| Compound | Space group | System | Method | Remark | Result |
|---|---|---|---|---|---|
| cuprous aluminate | R3̄m, #166 | - | r²SCAN | - | onset of strong absorption (10 per μm) 3.067 eV; reflectance at 589 nm 16.04 %; refractive index at 589 nm 2.330; extinction coefficient at 589 nm 0.106; refractive index at 193 nm 1.959; extinction coefficient at 193 nm 0.577 |
| GaSb₂O₄Br | P4/mmm, #123 | - | r²SCAN | - | onset of strong absorption (10 per μm) 3.257 eV; reflectance at 589 nm 20.75 %; refractive index at 589 nm 2.673; extinction coefficient at 589 nm 0.019; refractive index at 193 nm 1.626; extinction coefficient at 193 nm 2.135 |
| CsIO3 | Pmn21 | - | PBEsol | doubtful | onset of strong absorption (10 per μm) 3.384 eV; reflectance at 589 nm 14.25 %; extinction coefficient at 193 nm 0.606 |
| Na2TiTeO6 | Fm-3m | - | mBJ | - | onset of strong absorption (10 per μm) 3.935 eV; reflectance at 589 nm 11.61 %; refractive index at 589 nm 2.033; extinction coefficient at 589 nm 0.000; refractive index at 193 nm 1.642; extinction coefficient at 193 nm 0.950 |
| SrMgAlNbO6 | F-43m | - | evGW0@r2SCAN | - | onset of strong absorption (10 per μm) 4.958 eV; reflectance at 589 nm 12.53 %; refractive index at 589 nm 2.096; extinction coefficient at 589 nm 0.000; refractive index at 193 nm 1.590; extinction coefficient at 193 nm 1.295 |
| Sc₃Rb₂CuO₆ | C2/m, #12 | - | PBEsol | doubtful: it relaxed to a cell whose proportions differ from the given one's by over 8% | onset of strong absorption (10 per μm) 3.686 eV; reflectance at 589 nm 15.49 %; refractive index at 589 nm 2.298; extinction coefficient at 589 nm 0.000; refractive index at 193 nm 1.976; extinction coefficient at 193 nm 1.161 |
| rubidium iodate | Pmn2₁, #31 | - | evGW0@r2SCAN | - | onset of strong absorption (10 per μm) 4.646 eV; reflectance at 589 nm 10.98 %; refractive index at 589 nm 1.991; extinction coefficient at 589 nm 0.000; refractive index at 193 nm 2.134; extinction coefficient at 193 nm 0.945 |
| YAgF₄ | P4/mmm, #123 | - | HSE06 | - | onset of strong absorption (10 per μm) 7.706 eV; reflectance at 589 nm 4.098 %; refractive index at 589 nm 1.508; extinction coefficient at 589 nm 0.000; refractive index at 193 nm 1.651; extinction coefficient at 193 nm 0.024 |
| ordered Mg₀.₂₅Zn₀.₇₅O | I4/mmm, #139 | - | HSE06 | - | onset of strong absorption (10 per μm) 4.721 eV; reflectance at 589 nm 10.75 %; refractive index at 589 nm 1.976; extinction coefficient at 589 nm 0.000; refractive index at 193 nm 2.252; extinction coefficient at 193 nm 0.486 |
| lithium hexafluorotitanate | Fm3̄m, #225 | - | r²SCAN | - | onset of strong absorption (10 per μm) 5.658 eV; reflectance at 589 nm 5.131 %; refractive index at 589 nm 1.586; extinction coefficient at 589 nm 0.000; refractive index at 193 nm 1.771; extinction coefficient at 193 nm 0.823 |
| NaAgGa2O4 | R-3m | 1 + 1 superlattice | r²SCAN | - | onset of strong absorption (10 per μm) 3.487 eV; reflectance at 589 nm 15.57 %; refractive index at 589 nm 2.303; extinction coefficient at 589 nm 0.043; refractive index at 193 nm 1.441; extinction coefficient at 193 nm 0.574 |
| Rb2NaInCl6 | Fm-3m | - | HSE06 | - | onset of strong absorption (10 per μm) 5.889 eV; reflectance at 589 nm 6.140 %; refractive index at 589 nm 1.659; extinction coefficient at 589 nm 0.000; refractive index at 193 nm 1.779; extinction coefficient at 193 nm 0.246 |
| YAsO2F2 | P-4m2 | - | r²SCAN | - | onset of strong absorption (10 per μm) 2.981 eV; reflectance at 589 nm 18.42 %; refractive index at 589 nm 2.504; extinction coefficient at 589 nm 0.000; refractive index at 193 nm 2.155; extinction coefficient at 193 nm 0.855 |
| PbAg₂Se₂ | I4/mmm, #139 | - | r²SCAN | - | onset of strong absorption (10 per μm) 1.191 eV; reflectance at 589 nm 42.57 %; refractive index at 589 nm 3.769; extinction coefficient at 589 nm 1.873; refractive index at 193 nm 1.726; extinction coefficient at 193 nm 1.572 |
| RbK₂CuSe₂ | I4/mmm, #139 | - | B3LYP | - | onset of strong absorption (10 per μm) 4.410 eV; reflectance at 589 nm 9.890 %; refractive index at 589 nm 1.917; extinction coefficient at 589 nm 0.000; refractive index at 193 nm 1.870; extinction coefficient at 193 nm 1.591 |
| KYS₂ | P3̄m1, #164 | with the lattice vectors of KBiS₂ | M11-L | - | onset of strong absorption (10 per μm) 3.421 eV; reflectance at 589 nm 16.83 %; refractive index at 589 nm 2.392; extinction coefficient at 589 nm 0.000; refractive index at 193 nm 1.798; extinction coefficient at 193 nm 1.343 |